Computed values

1. amorphous HfO2 with 6.7 OH per nm², reaction O-H* + Ru(C6H6)(chd) → O-Ru(chd)(C6H6·H)* (Ru(C6H6)(chd) = (benzene)(1,3-cyclohexadiene)ruthenium), 1.19 nm² cell, gas at 10 Pa: transition-state theory on HSE06-D3(BJ)//r²SCAN+rVV10 (remark: r2SCAN+rVV10 missed its lab check on sticking probabilities; a lower path may exist; one patch of a glass that a learned potential made; the product can fall back, so it assumes a further step that takes 1 s; with estimated vibrations) log10 of the net rate per site in s⁻¹ at 150 °C, for this reaction in the absence of competing ones -17.1, log10 of the net rate per site in s⁻¹ at 250 °C, for this reaction in the absence of competing ones -14.3, log10 of the net rate per site in s⁻¹ at 350 °C, for this reaction in the absence of competing ones -14.2, log10 of the net rate per site in s⁻¹ at 450 °C, for this reaction in the absence of competing ones -14.3
2. second transition state in the aqueous cleavage of the Si-O bond of Si(CH3)3-OSi(OH)3 (a cluster model of a silylated oxide or low-k film) by HF with acetic acid, 3 further explicit waters, etchant at 1 mol/L, its parts already together, associative path; at this point: Si-O breaks and 3 H transfers: ωB97M-V/SMD//B3LYP-D4 Wiberg bond index of the Si–O bond to the leaving group 0.31, central Si atomic charge (IAO) 1.55 e, intrinsic atomic orbital (IAO) charge of the departing oxygen -0.98 e
3. the reaction NCCN* → CCN* + N* on Ir(211): optB88-vdW//rev-vdW-DF2 (remark: not checked against measurements) ΔE_rxn (species adsorbed separately) -0.92 eV
4. alpha-quartz silicon(IV) oxide, Tc replacing Si (Tc_Si), most favourable atomic arrangement for each defect charge: DFT (r2SCAN) (remark: the spin is unsure; the supercell may bias an open shell's anisotropy; not checked against measurements) P_min (q = 0), lowest principal value of the elastic dipole tensor Pij (P > 0 for expansion) 1.4 eV, median of the three elastic dipole tensor eigenvalues for the defect with charge 0 (positive when the crystal tends to expand) 1.8 eV, highest principal component of the elastic dipole tensor, P_max (charge state 0, positive for expansion of the host) 5.8 eV
5. amorphous HfO2 on an amorphous Al2O3 substrate, Al atom (bonded to 4 O at 1.75 to 1.80 Å; 1.6 Å from the defect's centre; 0.9 Å into the amorphous Al2O3 from the interface) at an O vacancy (charge +2; 1.0 Å into the amorphous Al2O3 from the interface) in a stack: r²SCAN ΔSCF on HSE06 geometries (remark: atoms' shifts narrowly missed their lab check; one small model of the interface; includes a wider rearrangement of the stack; the frozen core made Al's shifts 12% off in test molecules) Al 2p CLS vs. the same atom with the defect absent 0.71 eV
6. α-aluminum(III) oxide (R-3c), Os replacing Al (Os_Al), spin state with total moment 2 μB for defect charge +3 and 3 μB for defect charge +2: hybrid DFT (HSE06) (remark: such values missed their lab check) relaxation energy in charge state +3, from the equilibrium geometry of charge state +2 0.97 eV, S (q = +3, from the q = +2 geometry) 12, accepting-mode phonon energy ħΩ for charge state +3, along the +3/+2 configuration coordinate 66 meV, relaxation energy in charge state +2, from the equilibrium geometry of charge state +3 1.09 eV, S (q = +2, from the q = +3 geometry) 14, accepting-mode phonon energy ħΩ for charge state +2, along the +3/+2 configuration coordinate 69 meV
7. amorphous GaZnO_x (Ga/Zn = 5/1), Ga atom (bonded to 4 O at 1.84 to 1.97 Å), defect-free, melt-quenched sample 2: HSE06 on r²SCAN geometries (remark: such values missed their lab check; a learned potential made the glass; the sign means little, as η is near 1) ⁷¹Ga quadrupole coupling C_Q (eQV_zz/h) -21.6 MHz
8. gaseous ZrCp2, name: bis(cyclopentadienyl)zirconium: ωB97M-V without VV10//ωB97X-D3(BJ) (remark: not checked against measurements) electronic contribution to the mean static polarizability 23.1 Å3
9. am-InGaZnO4, Ga atom (neighbours O at 1.83, 1.85 and 1.90 Å; H at 1.58 Å; nearest metal Ga at 3.09 Å; 1.58 Å from the defect) at an O vacancy holding one H (charge +1; as H on metal; the missing O was bonded to 1 In and 3 Ga; nearest metals Ga at 2.0 Å, Ga at 2.3 Å, Ga at 2.4 Å, In at 2.5 Å and Ga at 3.7 Å): LAK ΔSCF on r²SCAN geometries (remark: not checked against measurements; a learned potential made the glass; without the cell's charged background, about 0.2 eV higher per unit of positive charge) ΔBE(Ga 2p) relative to the Ga mean in the defect-free film -0.08 eV
10. wurtzite GaN alloyed with Li and Nb at 8.33% and 8.33% of the cation sites, respectively, fully relaxed, single Ga40Li4Nb4N48 SQS: hybrid DFT (HSE06) (remark: not checked against measurements) squared thickness-mode coupling factor k_t² 1.3 %
11. the aqueous cleavage of the Si-O bond of SiF-O at a corner of the cage Si4O6, whose other corners bear H (a cluster model of SiO2) by HF2⁻, 3 further explicit waters, etchant at 1 mol/L, associative path: ωB97M-V/C-PCM//B3LYP-D4 (remark: this method missed its lab check; the change with temperature is unreliable) lg(k/s⁻¹) per bond from Eyring theory at 80 °C and c(etchant) = 1 mol/L 5.6
12. isolated slab with 6 metal-atom layers built from bulk ferroelectric Pca21 Hf0.5Zr0.5O2 in the (001) orientation, [001] polar axis, layer-by-layer Hf/Zr ordering, in-plane lattice vectors relaxed, as-cut reference areas, adsorbate-free, faces assigned by as-cut polarity: r²SCAN+rVV10 (remark: not checked against measurements; the film left that phase as it relaxed, and what it became depends on the search) layer-resolved ECoN, cation layer 1 from the positive (P+) polar surface 5.1, layer-resolved ECoN, cation layer 2 from the positive (P+) polar surface 6.2, layer-resolved ECoN, cation layer 3 from the positive (P+) polar surface 6.5, layer-resolved ECoN, cation layer 4 from the positive (P+) polar surface 6.5, layer-resolved ECoN, cation layer 5 from the positive (P+) polar surface 6.2, layer-resolved ECoN, cation layer 6 from the positive (P+) polar surface 5.1